Calculations on the reaction Mo(CO)6 → Mo(CO)5* + CO at a full inhibitor layer of 1,3-dimethylimidazol-2-ylidene (bound by IMe + H* → C5H9N2*; 0.7 per nm²) on amorphous SiO2 with 4.1 OH per nm² (1.45 nm² cell) with r2SCAN+rVV10 (remark: not checked against measurements; one patch of a glass that a learned potential made; the slab has a lower form) yield a final-state energy with products adsorbed, relative to reactants at infinite separation of -0.25 eV and a net reaction energy with reactants and products at infinite separation of -0.04 eV.
With RPBE//rev-vdW-DF2, we obtain for acac* + HCOOH* → Hacac* + HCOO* on Mo(321) (Hacac: acetylacetone (enol), acac: acetylacetonate) (remark: not checked against measurements) a ΔE_rxn (species adsorbed separately) of -0.47 eV.
With r2SCAN+rVV10//rev-vdW-DF2, we obtain for I atom transfer from adsorbed SiH2I2 to the Si-terminated CoSi2(111) surface, leaving SiH2I* (remark: not checked against measurements) a ΔE_rxn (species adsorbed separately) of -1.57 eV.
With r2SCAN+rVV10, we obtain for the reaction SiPh(OMe)3 → SiPh(OMe)2* + OMe* (SiPh(OMe)3 = trimethoxy(phenyl)silane) on OH-terminated amorphous Al2O3 (7.2 OH nm⁻²) (in-plane cell area 2.22 nm²) (remark: not checked against measurements; a product has no bond to the surface, and might desorb; one patch of a glass that a learned potential made; the slab has a lower form) a final-state energy with products adsorbed, relative to reactants at infinite separation of -1.21 eV.
Calculations on F atom transfer from adsorbed SiF2N(CH3)2 to the Si-terminated NbSi2(10-12) surface, leaving SiFN(CH3)2* with rev-vdW-DF2 (remark: not checked against measurements) yield a ΔE_rxn (species adsorbed separately) of 0.45 eV.
With rev-vdW-DF2, we obtain for the elementary step COOH* + * → CO2* + H* on W(110) (remark: not checked against measurements) a ΔE_rxn (species adsorbed separately) of -0.85 eV.
With PBE0-D3(BJ) on r2SCAN+rVV10 geometries, we obtain for the reaction Al-N + H2O → Al-OH + H-N of one molecule with one Al-N bond in a-AlN (one scissile bond of 1.86 Å picked for a low-energy TS, attacked Al centre bearing 4 N, departing N bearing 4 Al at 86°, 107° and 162° to the scissile bond) (remark: the same calculation in r2SCAN+rVV10 missed its lab check on reaction energies; a learned potential made the glass; other bonds change too; the search is unsure in glasses with a metal; the molecule falls apart with no barrier; the attacked bond doesn't fully break) an energy of the product minus that of the free molecule plus the empty glass of -1.61 eV.
Calculations on the surface reaction Ta((CH3)3CN)(NH)(ads) → Ta(NH)(ads) + (CH3)3CN(ads) on N-terminated ε-TaN(10-11) with rev-vdW-DF2 (remark: this method puts whole depositions too far uphill) yield a ΔE_rxn (species adsorbed separately) of -0.08 eV.
With rev-vdW-DF2, we obtain for the reaction Ti(cyclo[CCHCHCHCH])(Cp)* → Ti(Cp)* + cyclo[CCHCHCHCH]* on Si-terminated C54-TiSi2(111) (remark: this method puts whole depositions too far uphill; the surface itself rearranges) a ΔE_rxn (species adsorbed separately) of -0.10 eV.
Calculations on the reaction Si-C + NH3 → Si-NH2 + H-C of one molecule with one Si-C bond in amorphous hydrogenated silicon carbonitride (a-SiCN:H) containing 39 at.% hydrogen (Si36N22C28H54 model) (at a typical Si–C linkage of 1.85 Å, target Si bonded to 1 N and 3 C, leaving C to 1 H and 3 Si, with Si–C–X angles of 104°, 111° and 116°) with r2SCAN+rVV10 (remark: this method missed its lab check on reaction energies; the glass is a bond-switching model; other bonds change too) yield an energy of the product minus that of the free molecule plus the empty glass of 1.65 eV.
With RPBE//rev-vdW-DF2, we obtain for the surface reaction Si2H6* → SiH3SiH2* + H* on the Si-terminated PtSi(011) surface (axes b < a < c) (remark: not checked against measurements) a ΔE_rxn (species adsorbed separately) of -1.36 eV.
With RPBE//rev-vdW-DF2, we obtain for the elementary step CH3NHCH2* + * → CH3NHCH* + H* on Ru(10-11) (remark: not checked against measurements) a ΔE_rxn (species adsorbed separately) of -0.31 eV.
Calculations on the reaction O-H* + Hf(NMe2)4 → O-Hf(NMe2)3* + HNMe2 (Hf(NMe2)4 = tetrakis(dimethylamido)hafnium) at a full inhibitor layer of aniline (bound by aniline + OH* → C6H6N* + H2O; 4.2 per nm²) on OH-terminated amorphous HfO2 (6.7 OH nm⁻²) (in-plane cell area 1.19 nm²) with HSE06-D3(BJ)//r2SCAN+rVV10 (remark: not checked against measurements; a surface atom is drawn up, over an unknown barrier; one patch of a glass that a learned potential made) yield a final-state energy with products adsorbed, relative to reactants at infinite separation of 0.19 eV and a net reaction energy with reactants and products at infinite separation of 0.53 eV.
Calculations on the elementary step CH2CHCHCO* + * → CHCHCHCO* + H* on Rh(211) with r2SCAN+rVV10//rev-vdW-DF2 (remark: not checked against measurements; the slab's lower magnetic state isn't used) yield a ΔE_rxn (species adsorbed separately) of -0.19 eV.
Calculations on the reaction Ti(HN(CH3)2)(N(CH3)2)N* → Ti(N(CH3)2)N* + HN(CH3)2* on N/Ti-terminated TiN(100) with RPBE//rev-vdW-DF2 (remark: this method puts whole depositions too far uphill) yield a ΔE_rxn (species adsorbed separately) of 0.68 eV.
With r2SCAN+rVV10, we obtain for the reaction O-H* + O-GaMe2* → (O)2GaMe* + CH4 (later ligand exchange; following O-H* + GaMe3 → O-GaMe2* + CH4; the grafted Ga is bonded to one O and one OH of the surface) on hydroxylated rutile SnO2 (110) surface with terminal and bridging OH densities of 4.7 and 4.7 nm⁻² respectively (in-plane supercell area 1.29 nm²) (remark: not checked against measurements; other bonds change too; sensitive to the slab's thickness) a reaction energy with products at infinite separation of 0.69 eV, a pre-desorption reaction energy (to adsorbed products) of 0.67 eV and a desorption energy of the gaseous product of 0.02 eV.
With rev-vdW-DF2//r2SCAN+rVV10, we obtain for the reaction Sn (second layer) + Ge (top layer) → Sn (top layer) + Ge (second layer) (direct exchange between the top two layers; the two bonded atoms swap places directly, with no adatom or vacancy to help) on H/Ge(001)-(2×1) (in-plane supercell area 2.56 nm²) (remark: not checked against measurements) a net energy change on reaction, ΔE of 0.00 eV.
With RPBE//r2SCAN+rVV10, we obtain for the etch step *PtF + *F → PtF2(g) (the Pt is an adatom, and takes F from the terrace) on Pt(111) + 0.9 F nm⁻² (terrace) (1.07 nm² slab cell) (remark: not checked against measurements; its electronic state is in doubt; the product is barely a minimum) an energy change of the surface reaction up to the adsorbed products, without desorption of 0.10 eV.
Calculations on the reaction N-H* + Hf(NO3)4 → N-Hf(NO3)3* + HNO3 on β-Si3N4(0001) surface terminated with 6.0 OH nm⁻² and 6.0 NH nm⁻² (in-plane cell area 1.50 nm²) with r2SCAN+rVV10 (remark: not checked against measurements; other bonds change too; the slab has a lower form) yield a final-state energy with products adsorbed, relative to reactants at infinite separation of -0.10 eV, a net reaction energy with reactants and products at infinite separation of 0.53 eV and a desorption energy of the gaseous by-product of 0.63 eV.
Calculations on the reaction CuO(cod)* → Cu(cod)* + O* on Cu(111) (cod: 1,5-cyclooctadiene) with RPBE//rev-vdW-DF2 (remark: this method puts whole depositions too far uphill) yield a ΔE_rxn (species adsorbed separately) of 0.06 eV.
With r2SCAN+rVV10, we obtain for the etch step *TiCl3 + HCl(g) → *TiCl3-Cl + H (on 1 O) (HCl splitting its H-Cl bond; once the site has reacted with 3 HCl) on adsorbate-free anatase TiO2(101) (1.16 nm² slab cell) (remark: not checked against measurements; other bonds change too; the product isn't quite the equation's) an energy change from the separated reactants to the product of -0.96 eV.
With rev-vdW-DF2, we obtain for the decomposition of Mo(CO)4* to Mo(CO)3* + CO* on the Si-terminated (10-11) facet of hexagonal-phase MoSi2 (remark: this method puts whole depositions too far uphill) a ΔE_rxn (species adsorbed separately) of -0.69 eV.
With RPBE//rev-vdW-DF2, we obtain for the reaction CH2CHC(O)CHCHCHCH* + O* → CH2CHC(O)CHCHCHC* + OH* on Ni(111) (remark: not checked against measurements; close to its periodic image, so may depend on the cell's size) a ΔE_rxn (species adsorbed separately) of 0.21 eV.
With r2SCAN+rVV10, we obtain for the reaction H* + H* → H2(g) (recombinative desorption) at two neighbouring top atoms (Ga-H and Ga-H) on H-covered GaN(0001), with one Al atom in the nearest like top site that isn't bonded to the site (0.75 ML H coverage, 1.05 nm² surface cell) (remark: not checked against measurements) a reaction energy with products at infinite separation of 2.40 eV, a pre-desorption reaction energy (to adsorbed products) of 2.16 eV and a desorption energy of the gaseous product of 0.23 eV.